Simulation summary

Task: estimate the LAK on r2SCAN geometries result for an In atom (bonded to 5 O at 2.01 to 2.21 Å) in amorphous In-Zn oxide (In:Zn = 2:1) (defect-free, quenched sample 8) (remark: such values missed their lab check, which had only other elements; a learned potential made the glass).
Answer: ¹¹⁵In quadrupolar coupling constant C_Q 380 MHz

Task: estimate the HSE06 on r2SCAN geometries result for an In atom (bonded to 6 O; 2.60 Å from the defect) at an O vacancy holding two H (charge +2; as one H on metal and a hydroxyl; the missing O was bonded to 2 In and 2 Zn; nearest metals In at 1.9 Å, Zn at 2.1 Å, Zn at 2.2 Å, In at 2.6 Å and Zn at 3.7 Å) in amorphous In-Ga-Zn oxide (In:Ga:Zn = 5:1:3) (remark: such values missed their lab check, which had only other elements; a learned potential made the glass; the sign means little, as η is near 1).
Answer: ¹¹⁵In quadrupolar coupling constant C_Q 120 MHz

Task: estimate the DFT-r2SCAN result for an In atom (bonded to 5 O; to 6 O without the defect; 3.16 Å from the defect) at interstitial H (charge -1; as a hydroxyl; nearest metals In at 2.6 Å, In at 2.7 Å, In at 2.7 Å, In at 2.8 Å and In at 2.9 Å) in amorphous In-Ga-Zn oxide (In:Ga:Zn = 2:3:1) (remark: such values missed their lab check, which had only other elements; a learned potential made the glass; it may ionize in a larger cell; metals trap two of the electrons, and in HSE06 such forms are almost never as stable as charge +1; includes a lasting rearrangement of the glass; the sign means little, as η is near 1).
Answer: ¹¹⁵In quadrupolar coupling constant C_Q 179 MHz and electric field gradient asymmetry parameter 0.95

Task: estimate the LAK on r2SCAN geometries result for an In atom (bonded to 6 O; 3.51 Å from the defect) at an O vacancy holding two H (charge 0; as two H on metals; the missing O was bonded to 2 Ga and 1 Zn; nearest metals Ga at 1.6 Å, Ga at 2.1 Å, Zn at 2.1 Å, Ga at 3.2 Å and In at 3.5 Å) in a-In–Ga–Zn–O with cation ratio In:Ga:Zn = 10:1:1 (remark: such values missed their lab check, which had only other elements; a learned potential made the glass; includes a lasting rearrangement of the glass).
Answer: ¹¹⁵In quadrupolar coupling constant C_Q 209 MHz

Task: estimate the DFT-r2SCAN result for an In atom (bonded to 6 O; 3.65 Å from the defect) at an O vacancy holding one H (charge +1; as H on metal; the missing O was bonded to 2 In and 2 Ga; nearest metals Ga at 1.8 Å, Ga at 2.6 Å, In at 2.7 Å, Ga at 3.5 Å and Ga at 3.5 Å) in amorphous indium-gallium oxide (2:1 In:Ga) (remark: such values missed their lab check, which had only other elements; a learned potential made the glass; includes a lasting rearrangement of the glass).
Answer: ¹¹⁵In quadrupolar coupling constant C_Q -162 MHz and electric field gradient asymmetry parameter 0.89

Task: estimate the LAK on r2SCAN geometries result for an In atom (bonded to 5 O; 3.79 Å from the defect) at an O vacancy holding one H (charge -1; as H on metal; the missing O was bonded to 2 In and 2 Zn; nearest metals Zn at 1.9 Å, In at 2.1 Å, Zn at 2.4 Å, In at 2.5 Å and Zn at 2.9 Å) in amorphous indium-zinc oxide (1:2 In:Zn) (remark: such values missed their lab check, which had only other elements; a learned potential made the glass; it may ionize in a larger cell; metals trap two of the electrons, and in HSE06 such forms are almost never as stable as charge +1; includes a lasting rearrangement of the glass).
Answer: ¹¹⁵In quadrupolar coupling constant C_Q 151 MHz

Q: What does HSE06 on r2SCAN geometries give for an In atom (with a share of the trapped electrons; neighbours O at 2.06, 2.09, 2.14 and 2.24 Å; nearest metal Zn at 3.13 Å; 2.09 Å from the defect) at an O vacancy (charge 0; the missing O was bonded to 3 In and 1 Zn; nearest metals Zn at 1.9 Å, In at 1.9 Å, In at 2.1 Å, In at 2.3 Å and Ga at 3.3 Å) in a-In–Ga–Zn–O with cation ratio In:Ga:Zn = 2:1:3 (remark: such values missed their lab check, which had only other elements; a learned potential made the glass; the sign means little, as η is near 1)?
A: The ¹¹⁵In quadrupolar coupling constant C_Q is 166 MHz and the electric field gradient asymmetry parameter is 0.90.

Q: What does HSE06 on r2SCAN geometries give for an In atom (with a share of the trapped electrons; neighbours O at 2.06, 2.15, 2.18 and 2.27 Å; nearest metal In at 2.82 Å; 2.25 Å from the defect) at an O vacancy holding one H (charge -1; as H on metal; the missing O was bonded to 3 In; nearest metals In at 1.7 Å, In at 2.0 Å, In at 2.3 Å, In at 2.9 Å and Zn at 3.4 Å) in amorphous indium-zinc oxide (5:1 In:Zn) (remark: such values missed their lab check, which had only other elements; a learned potential made the glass; the structure isn't a minimum in HSE06; it may ionize in a larger cell; metals trap two of the electrons, and in HSE06 such forms are almost never as stable as charge +1)?
A: The ¹¹⁵In quadrupolar coupling constant C_Q is -279 MHz and the electric field gradient asymmetry parameter is 0.71.

Task: estimate the HSE06 on r2SCAN geometries result for an In atom (bonded to 6 O; 2.44 Å from the defect) at interstitial H (charge -1; as a hydroxyl; nearest metals In at 2.4 Å, In at 2.5 Å, In at 2.7 Å, In at 2.9 Å and In at 2.9 Å) in amorphous In2O3 (remark: such values missed their lab check, which had only other elements; a learned potential made the glass; it may ionize in a larger cell; metals trap two of the electrons, and in HSE06 such forms are almost never as stable as charge +1; includes a lasting rearrangement of the glass).
Answer: ¹¹⁵In quadrupolar coupling constant C_Q 151 MHz

Task: estimate the HSE06 on r2SCAN geometries result for an In atom (bonded to 5 O; 3.70 Å from the defect) at an O vacancy holding one H (charge -1; as H on metal; the missing O was bonded to 1 In, 1 Ga and 2 Zn; nearest metals Ga at 1.8 Å, Zn at 1.8 Å, In at 2.4 Å, Zn at 2.4 Å and Ga at 2.6 Å) in amorphous In-Ga-Zn oxide (In:Ga:Zn = 3:2:1) (remark: such values missed their lab check, which had only other elements; a learned potential made the glass; it may ionize in a larger cell; metals trap two of the electrons, and in HSE06 such forms are almost never as stable as charge +1).
Answer: ¹¹⁵In quadrupolar coupling constant C_Q 131 MHz

Task: estimate the r2SCAN with semicore states result for an In atom (bonded to 6 O at 2.10 to 2.47 Å) in amorphous indium-gallium oxide (1:2 In:Ga) (non-defective cell, melt-quench realization 5) (remark: such values missed their lab check, which had only other elements; a learned potential made the glass).
Answer: ¹¹⁵In quadrupolar coupling constant C_Q -252 MHz

Q: What does LAK on r2SCAN geometries give for an In atom (bonded to 6 O; 3.87 Å from the defect) at an O vacancy with one H 2.1 Å away (charge -1; as H on metal; the missing O was bonded to 2 In and 1 Ga; the metals nearest to the vacant site are Ga at 1.5 Å, In at 1.7 Å, In at 2.3 Å, Ga at 3.8 Å and In at 3.9 Å) in a-In–Ga–Zn–O with cation ratio In:Ga:Zn = 2:1:1 (remark: such values missed their lab check, which had only other elements; a learned potential made the glass; metals trap two of the electrons, and in HSE06 such forms are almost never as stable as charge +1)?
A: The ¹¹⁵In quadrupolar coupling constant C_Q is 136 MHz.

Q: What does DFT-r2SCAN give for an In atom (bonded to 6 O; 3.32 Å from the defect) at interstitial H (charge -1; as H on metal; nearest metals In at 1.8 Å, Zn at 2.0 Å, In at 2.6 Å, Ga at 3.0 Å and Ga at 3.2 Å) in a-In–Ga–Zn–O with cation ratio In:Ga:Zn = 4:1:1 (remark: such values missed their lab check, which had only other elements; a learned potential made the glass; usually not the lowest form at this charge)?
A: The ¹¹⁵In quadrupolar coupling constant C_Q is -105 MHz and the electric field gradient asymmetry parameter is 0.47.

Task: estimate the LAK on r2SCAN geometries result for an In atom (bonded to 5 O and 1 H; to 5 O without the defect; 2.03 Å from the defect) at interstitial H (charge -1; as H on metal; nearest metals In at 1.9 Å, In at 2.0 Å, Ga at 2.7 Å, In at 3.2 Å and In at 3.2 Å) in amorphous In-Ga oxide (In:Ga = 3:1) (remark: such values missed their lab check, which had only other elements; a learned potential made the glass; usually not the lowest form at this charge; includes a lasting rearrangement of the glass).
Answer: ¹¹⁵In quadrupolar coupling constant C_Q -251 MHz

Task: estimate the LAK on r2SCAN geometries result for an In atom (bonded to 6 O; to 5 O without the defect; 3.04 Å from the defect) at an O vacancy (charge +2; the missing O was bonded to 2 Ga and 1 Zn; nearest metals Zn at 2.0 Å, Ga at 2.3 Å, Ga at 2.6 Å, In at 3.0 Å and Ga at 3.7 Å) in a-In–Ga–Zn–O with cation ratio In:Ga:Zn = 1:4:1 (remark: such values missed their lab check, which had only other elements; a learned potential made the glass; includes a lasting rearrangement of the glass).
Answer: ¹¹⁵In quadrupolar coupling constant C_Q -344 MHz

Q: What does DFT-r2SCAN give for an In atom (bonded to 6 O; to 5 O without the defect; 3.71 Å from the defect) at an O vacancy holding one H (charge -1; as H on metal; the missing O was bonded to 2 In and 1 Ga; nearest metals In at 2.0 Å, Ga at 2.2 Å, In at 2.3 Å, In at 3.4 Å and Ga at 3.6 Å) in amorphous In-Ga-Zn oxide (In:Ga:Zn = 3:1:1) (remark: such values missed their lab check, which had only other elements; a learned potential made the glass; metals trap two of the electrons, and in HSE06 such forms are almost never as stable as charge +1)?
A: The ¹¹⁵In quadrupolar coupling constant C_Q is 290 MHz and the electric field gradient asymmetry parameter is 0.64.